The band of the O-H stretch of weakly hydrogen-bonded OH bonded to two Hf (the higher in wavenumber of 2 such; 2 modes per cell) at the reacting site before the step O-H* + O-HfCl3* → (O)2HfCl2* + HCl (earlier: HfCl4 binds at O-H and loses Cl as HCl) on amorphous HfO2 with a surface OH density of 6.7 nm⁻² (slab model with a cell area of 1.2 nm²) was studied in PBEsol (remark: not checked against measurements; one small patch, and a learned potential made the glass), where its per-cell infrared absorption intensity for light polarized normal to the surface equals 49 km/mol.

Within PBEsol, the band of the Si-O stretch of OH bonded to Si (one mode per cell) at the reacting site after the step O-H* + Hf(OEt)4 → O-Hf(OEt)3* + EtOH on α-cristobalite SiO2(101) surface with 4.9 single silanol groups per nm² (slab model with a cell area of 1.6 nm²) (remark: not checked against measurements; the product may have lower forms) is found to have a per-cell infrared absorption intensity for light polarized normal to the surface of 40 km/mol.

Within HSE06, a zinc–magnesium defect pair (Zn_{Al}–Mg_{Al}) in alpha-Al2O3 (charge -1, spin 1/2, about C1 symmetry, nucleus: O with 3 Al at 1.83 to 1.96 Å and 1 Zn at 2.12 Å, 2.52 Å from the atom with the most spin) (remark: HSE06, which gave the structure, may spread the hole too far) is found to have a principal component of A(¹⁷O) with the smallest absolute value of 3.45 MHz, an intermediate-magnitude principal value of the ¹⁷O hyperfine tensor of 3.68 MHz, a ¹⁷O HFC principal value Aii (greatest in magnitude) of -35.4 MHz and a core-polarisation term of the isotropic ¹⁷O HFCC of 10.6 MHz.

Within r2SCAN+rVV10 + harmonic transition-state theory on rescaled r2SCAN geometries and vibrations, B_{i} diffusion in tetragonal RuO2 (space group #136) (parallel to [001], where diffusion is fastest, B2H6 and H2 partial pressures of 1 bar each, dilute-solution approximation, ignoring compound formation) (remark: not checked against measurements; run without spin, though r2SCAN would give the crystal moments; beyond the dilute limit, so only a formal value) is found to have a common logarithm of the permeability coefficient in atoms per metre per second at 100 °C of 38.3, a common logarithm of the permeability coefficient in atoms per metre per second at 400 °C of 33.5 and a common logarithm of the permeability coefficient in atoms per metre per second at 800 °C of 31.4.

ferromagnetic Ni(111) with one Ni atom at a depth of 4.0 Å replaced by Mg was studied in RPBE on rescaled rev-vdW-DF2 geometries (remark: the same calculation in rev-vdW-DF2 missed its lab check on pure metals), where its E_sub (Mg from Mg(s), Ni to FM Ni(s)) equals -0.08 eV.

Within r2SCAN + one-dimensional multiphonon theory with HSE06 coupling, zinc replacing silicon (Zn_{Si}) in β-SiC (total spin moment of 2 μB in the 0 charge state and 1 μB in the -1 charge state) (remark: the carrier changes its orbital on the way; from an extrapolated curve; such values missed their lab check badly, and real capture can be far faster) is found to have a direct multiphonon electron capture cross-section at 300 K, charge state 0 of 1.4e-21 cm².

Within r2SCAN ΔSCF, a Ga atom (with a share of the trapped electrons; neighbours O at 1.87, 1.94 and 2.11 Å; nearest metal Zn at 2.33 Å; 1.09 Å from the defect) at an O vacancy with one H 3.9 Å away (charge -1; as H on metal; the missing O was bonded to 2 In and 1 Zn; the metals nearest to the vacant site are Ga at 1.1 Å, Zn at 1.8 Å, Zn at 2.0 Å, In at 3.3 Å and Zn at 3.4 Å) in amorphous In-Ga-Zn oxide (In:Ga:Zn = 3:1:1) (remark: not checked against measurements; a learned potential made the glass; it may ionize in a larger cell; metals trap two of the electrons, and in HSE06 such forms are almost never as stable as charge +1; without the cell's charged background, about 0.2 eV higher per unit of positive charge) is found to have a Ga 2p core-level binding energy shift relative to the Ga average in the defect-free film of -0.30 eV.

Within a mean-field microkinetic model on r2SCAN+rVV10//rev-vdW-DF2 (worse than guessing on published processes), Ir-on-Ir(100) thermal ALD (Ir(hfac)(CO)2 → O2 → H2) (doses: 10 Pa for 2 s then 100 Pa for 10 s then 100 Pa for 10 s, with 5 s purges, hfac: hexafluoroacetylacetonate) (remark: this model missed its lab check; the model has no sink for the precursor's carbon, so any that stays limits growth; self-limited growth) is found to have a net growth per cycle (GPC) of Ir at 100 °C of 0.30 atoms/nm², a net growth per cycle (GPC) of Ir at 200 °C of 1.3 atoms/nm², a net growth per cycle (GPC) of Ir at 300 °C of 2.1 atoms/nm² and a net growth per cycle (GPC) of Ir at 400 °C of 2.4 atoms/nm².

Within r2SCAN on r2SCAN+rVV10 geometries, a C atom (bonded to 3 H and Pt; C-Pt 2.05 Å) of intact adsorbed Pt(MeCp)Me3 on bare Si(100), with buckled dimers (p(2×2)) (coverage 0.85 per nm²) (remark: partly dissociated, with a bond stretched by over 18%; at best metastable, as a reacted form is lower) is found to have a Q_Bader of C (ground state) of -0.15 e, a q_Bader(C) with the core hole (hole charge included) of -1.03 e and an adsorbate Bader electron gain in the core-hole state (overstates charge transfer) of 0.18.

an O vacancy with 2 N in place of 2 O beside it near the interface of amorphous Al2O3 on β-Ga2O3(-201) (depth in a-Al2O3 = 1.1 Å, relative to interface 1) was studied in TASK (remark: one site in one model; a metastable level in HSE06; the defect moves or rebonds away from this site; includes a wider rearrangement of the stack; the same calculation in HSE06 missed its lab check), where its (+1/0) charge transition level above the VBM of β-Ga2O3 equals 2.56 eV.

SiH3CH3* → CH3* + SiH3* on silicon-terminated tetragonal MoSi2(112) with 9.7 preadsorbed CO/nm² (periodic surface cell of 1.24 square nanometres) was studied in optB88-vdW//rev-vdW-DF2 (remark: the same calculation in rev-vdW-DF2 missed its lab check on clean surfaces' barriers; the layer has a lower arrangement that the search missed; the barrier may be too high, as the path starts above the reactants' lowest state; the surface itself rearranges; counts from the reactant's rearranged layer; the top may be too high, as its layer is in a higher form than the reactant's; may include a further rebuilding of the surface; only an estimate, as no saddle converged), where its ETS relative to the gas-phase reactant equals 1.85 eV.

Within r2SCAN, Mg on B's site next to Si on B's site in BN (space group F-43m) (in its lowest form at each charge) (remark: not checked against measurements) is found to have a lowest principal elastic dipole moment at charge +1 and EF = Ev (positive sign: defect expands the lattice) of 37.6 eV, a middle of the three eigenvalues of the elastic dipole P, charge state q = +1, Fermi level pinned at the VBM, P > 0 for expansion of 41.7 eV and a highest elastic dipole principal value for the defect with charge +1, Fermi level at the top of the valence band (expansion positive) of 43.0 eV.

Ir on Al's site in Ti2AlC (space group P63/mmc) was studied in optB86b-vdW on r2SCAN geometries (remark: not checked against measurements), where its heat of solution of iridium (references: bulk Ir and bulk Al) equals 0.52 eV.

Within PBEsol ΔSCF on r2SCAN+rVV10 geometries, an O atom (bonded to C, and to 3 Co of the surface) of intact adsorbed CF3COOH on adsorbate-free Co(0001) (areal coverage of 1.19 per square nanometer) (remark: its lab check passed, but had no case like this) is found to have an O 1s core-level binding energy relative to EF (calibrated against one experimental peak) of 531.32 eV.

Hf(NEtMe)4 adsorbed on fluorinated bixbyite In2O3(111), with 3.4 bridging F per nm² (adsorbed without dissociation, 0.56/nm²) was studied in r2SCAN+rVV10 (remark: not checked against measurements; a bond of the surface opens), where its adsorption energy (negative if bound) equals -2.92 eV.

Within HSE06, a regular C-C bond with added H and OH near the interface of SiO2 on the polar faces of 4H-SiC (model 4) (1.1 Å from the SiO2/4H-SiC(0001) Si-face interface (interface 1), on the 4H-SiC side) (remark: one site in one model; the defect moves or rebonds away from this site; its depth differs with its charge; this method missed its lab check) is found to have an isotropic C-13 hyperfine coupling of the atom with the largest spin density, charge state +1 of 156.4 MHz.

the reaction SiH4* → SiH3* + H* on Si-terminated MnP-type RhSi(011) (axes b < a < c) precovered with 4.4 PF3 per nm² (periodic surface cell of 1.58 square nanometres) was studied in optB88-vdW//rev-vdW-DF2 (remark: the same calculation in rev-vdW-DF2 missed its lab check on clean surfaces' barriers; any barrier to entering the layer is left out; no saddle was found on the path), where its Ea,app along the proposed path (gas-phase reactant as reference) equals -0.26 eV.

Within RPBE at r2SCAN's lattice, C on O's site next to Mg on Zr's site in monoclinic ZrO2 (space group P21/c) (charge 0, at a 3-fold site of O, C1 symmetry, local vibrational mode: the only one, mainly a stretch of O-C) (remark: its lab check passed, but had no case like this) is found to have a harmonic frequency ω of 1237 cm⁻¹.

tetragonal (P42/nmc) HfO2 with Ba on 3.12% of the cation sites and Nb on 6.25% of the cation sites (stress-free, one quasi-random Hf29Nb2BaO64 cell) was studied in HSE06 on r2SCAN+rVV10 geometries (remark: not checked against measurements; the tetragonal cell is distorted, and is tetragonal only on average), where its computed band gap (counting any defect levels) equals 4.83 eV.

Within optB88-vdW//rev-vdW-DF2, the reaction H2O* → OH* + H* on Ru(0001) precovered with 0.6 p-cymene per nm² (1.59 nm² cell, cymene: p-cymene) (remark: the same calculation in rev-vdW-DF2 missed its lab check on clean surfaces' barriers; any barrier to entering the layer is left out) is found to have an ETS relative to the gas-phase reactant of 0.10 eV.

the reactant complex of the gas-phase oxidative addition Rh(Me-amd)(CO)2 + Cl2 → Rh(Me-amd)Cl2(CO)2 (singlet; Me-amd: N,N'-dimethylacetamidinate) was studied in PBE0-D3(BJ)//ωB97X-D3(BJ) (remark: not checked against measurements), where its H − H(separated reactants) at 298 K equals -40.4 kJ/mol.

the reaction Ti(N(CH3)2)2(NH3)(Cp)* → Ti(N(CH3)2)(NH3)(Cp)* + N(CH3)2* on N/Ti-terminated TiN(100) was studied in rev-vdW-DF2 (remark: this method missed its lab check; the barrier may be too low, as DFT didn't follow the whole path), where its activation energy from the adsorbed reactant equals 0.54 eV.

the gas-phase dissociative ionization e⁻ + V(NtBu)H3 → VH3⁺ (rearranged) + NtBu + 2 e⁻ was studied in r2SCAN-D4//ωB97X-D3(BJ) (remark: not checked against measurements), where its thermochemical threshold at 0 K equals 11.53 eV.

the gas-phase protolysis Ru(EtCp)(dmpd) + HI → Ru(dmpd)I + EtCpH (EtCpH: 1-ethylcyclopentadiene, dmpd: 2,4-dimethylpentadienyl) was studied in ωB97M-V//ωB97X-D3(BJ) (remark: a structure keeps a stray imaginary mode), where its ratio of the Eckart tunneling-corrected to the uncorrected rate constant for the highest TS at 100 °C equals 1, its ratio of the Eckart tunneling-corrected to the uncorrected rate constant for the highest TS at 200 °C equals 1, its ratio of the Eckart tunneling-corrected to the uncorrected rate constant for the highest TS at 300 °C equals 1 and its ratio of the Eckart tunneling-corrected to the uncorrected rate constant for the highest TS at 400 °C equals 1.

Vanadium replacing cobalt in cubic CoSi2 (space group #225) was studied in r2SCAN, where its q_Bader(V) equals 0.71 e, its atomic magnetic moment of vanadium equals 0 Bohr magnetons, its trace of the relaxation volume tensor equals 6.9 Å^3 and its closest V-Si contact equals 2.33 angstrom.